Calculated properties

At the MACE-MPA-0 (machine-learned potential) level, SnGeSi4 [No. 2] (-0.5% [010] uniaxial strain) shows a strain energy Es of 0.190 meV/atom and a σ (uniaxial, tension positive) of -0.519 GPa.
According to PBE+D3(BJ), NaSbBr2Cl2 [No. 6] (biaxially strained by +3% in the (100) plane, cell otherwise fixed) has a strain energy Es of 5.649 meV/atom and a direction-averaged in-plane stress σip (positive for tension) of 1.017 GPa.
At the r2SCAN meta-GGA level, chalcopyrite MgSiN2 (-0.8% [001] uniaxial strain) shows a strain energy Es of 0.187 meV/atom and a σ (uniaxial, tension positive) of -0.701 GPa.
According to MACE-MPA-0+D3(BJ) (machine-learned potential), Ga2In2SbP3 [No. 35] (+3.6% shear, axes [100] and [010]) has a strain energy Es of 1.963 meV/atom and a shear stress σs of 0.698 GPa.
According to PET-MAD-S 1.6 (machine-learned potential), Hg5SSe4 [No. 160] (+2% [0001] uniaxial strain, lateral dimensions fixed) has a strain energy Es of 2.732 meV/atom and a σ (uniaxial, tension positive) of 1.496 GPa.
According to MACE-MPA-0 (machine-learned potential), WC [No. 186] (biaxially strained by +3.6% in the (0001) plane, cell otherwise fixed) has a strain energy Es of 63.01 meV/atom and a direction-averaged in-plane stress σip (positive for tension) of 20.71 GPa.
At the MACE-MPA-0 (machine-learned potential) level, CdSnO3 [Cm] (-1% biaxial strain in the (100) plane) shows a strain energy Es of 2.580 meV/atom and a direction-averaged in-plane stress σip (positive for tension) of -3.202 GPa.
At the revPBE level, ZnKP [No. 194] (biaxially strained by +2% in the (0001) plane, cell otherwise fixed) shows a strain energy Es of 7.527 meV/atom and a direction-averaged in-plane stress σip (positive for tension) of 2.284 GPa.
At the MACE-MPA-0 (machine-learned potential) level, ScLaO3 [No. 12] (biaxial ε∥ = -1.5%, (100) plane) shows a strain energy Es of 4.593 meV/atom and a direction-averaged in-plane stress σip (positive for tension) of -3.014 GPa.
At the r2SCAN+D3(BJ) level, NbW2MoSe8 [Pmm2] (-0.75% biaxial strain in the (010) plane) shows a strain energy Es of 1.702 meV/atom and a direction-averaged in-plane stress σip (positive for tension) of -1.758 GPa.
According to BLYP, Na6S5O [No. 157] (biaxial ε∥ = -1.5%, (0001) plane) has a strain energy Es of 2.028 meV/atom and a direction-averaged in-plane stress σip (positive for tension) of -0.933 GPa.
At the rigid-ion Morse (force field) level, tetragonal perovskite TiBaO3 (biaxial ε∥ = -0.75%, (100) plane) (remark: doubtful) shows a strain energy Es of 0.963 meV/atom and a direction-averaged in-plane stress σip (positive for tension) of -1.623 GPa.
At the PET-MAD-S 1.6 (machine-learned potential) level, monoclinic WZnO4 (+3% shear, axes [100] and [010]) shows a strain energy Es of 0.467 meV/atom and a shear stress σs of 0.549 GPa.
According to SevenNet-0 (machine-learned potential), NbW2Mo [P2/m] (+2% biaxial strain in the (001) plane) has a strain energy Es of 9.873 meV/atom and a direction-averaged in-plane stress σip (positive for tension) of 4.837 GPa.
At the PET-OMAD-S (machine-learned potential) level, Al2RhRu3Ti2 [No. 123] (biaxially strained by +2% in the (001) plane, cell otherwise fixed) shows a strain energy Es of 15.78 meV/atom and a direction-averaged in-plane stress σip (positive for tension) of 8.838 GPa.
At the DFT-LDA level, SnRb2F6 [No. 147] (+5.4% shear, axes [0001] and [1-100]) shows a strain energy Es of 2.923 meV/atom and a shear stress σs of 1.036 GPa.
According to SevenNet-l3i5+D3(BJ) (machine-learned potential), monoclinic ZrO2 [P21/c] (+2% uniaxial strain along [010]) has a strain energy Es of 3.593 meV/atom and a σ (uniaxial, tension positive) of 4.970 GPa.
According to GFN1-xTB (tight binding), VNbTi2N4 [No. 12] (biaxial ε∥ = +1.2%, (001) plane) has a strain energy Es of 3.908 meV/atom and a direction-averaged in-plane stress σip (positive for tension) of 5.227 GPa.
At the SevenNet-0 (machine-learned potential) level, Sn2Fe [No. 69] (+2% [001] uniaxial strain, lateral dimensions fixed) shows a strain energy Es of 3.047 meV/atom and a σ (uniaxial, tension positive) of 2.567 GPa.
According to SevenNet-l3i5 (machine-learned potential), Ga2PBi [No. 160] (-1% [0001] uniaxial strain) has a strain energy Es of 0.519 meV/atom and a σ (uniaxial, tension positive) of -0.634 GPa.
At the PET-OMat-S (machine-learned potential) level, Ni5PtFeMn [No. 123] (biaxial ε∥ = -1%, (100) plane) shows a strain energy Es of 1.307 meV/atom and a direction-averaged in-plane stress σip (positive for tension) of -1.601 GPa.
According to DFT (PBE), GeSSe [No. 9] (-1% [001] uniaxial strain) has a strain energy Es of 0.406 meV/atom and a σ (uniaxial, tension positive) of -0.357 GPa.
At the DFT (PBEsol) level, Ga3AsP2O12 [No. 5] (biaxial ε∥ = -1.6%, (001) plane) shows a strain energy Es of 1.906 meV/atom and a direction-averaged in-plane stress σip (positive for tension) of -1.093 GPa.
According to PET-MAD-S 1.6 (machine-learned potential), GaCuSSe [No. 9] (biaxial ε∥ = -2.4%, (100) plane) has a strain energy Es of 10.50 meV/atom and a direction-averaged in-plane stress σip (positive for tension) of -3.554 GPa.
At the EAM (force field) level, MgCu [No. 221] (+2.25% shear, axes [001] and [110]) shows a strain energy Es of 1.186 meV/atom and a shear stress σs of 0.981 GPa.
According to DFT (PBEsol), GeSiO4 [P21212] (+1.2% biaxial strain in the (100) plane) has a strain energy Es of 3.780 meV/atom and a direction-averaged in-plane stress σip (positive for tension) of 6.282 GPa.
According to SevenNet-l3i5 (machine-learned potential), Y2GeSiO7 [No. 8] (biaxial ε∥ = +0.5%, (010) plane) has a strain energy Es of 0.439 meV/atom and a direction-averaged in-plane stress σip (positive for tension) of 1.008 GPa.
At the MACE-MPA-0 (machine-learned potential) level, Mo2WN3 [No. 164] (-2% [1-100] uniaxial strain) shows a strain energy Es of 7.116 meV/atom and a σ (uniaxial, tension positive) of -11.67 GPa.
At the PET-OMat-S (machine-learned potential) level, Ir2Pd [I4/mmm] (-1.6% biaxial strain in the (001) plane) shows a strain energy Es of 9.996 meV/atom and a direction-averaged in-plane stress σip (positive for tension) of -7.028 GPa.
According to revPBE, a sheet of SnSe2 (isotropic in-plane strain of +2.4%) has a strain energy Es of 9.914 meV/atom and an average in-plane stress σ2D (+ tensile, − compressive) of 1.504 N/m.
At the PET-OMAD-S+D3(BJ) (machine-learned potential) level, rhombohedral perovskite GaLaO3 (biaxial ε∥ = +2.4%, (0001) plane) shows a strain energy Es of 11.97 meV/atom and a direction-averaged in-plane stress σip (positive for tension) of 6.183 GPa.
At the rev-vdW-DF2 level, SnGeO2 [No. 129] (biaxial ε∥ = -1.5%, (001) plane) shows a strain energy Es of 4.877 meV/atom and a direction-averaged in-plane stress σip (positive for tension) of -3.139 GPa.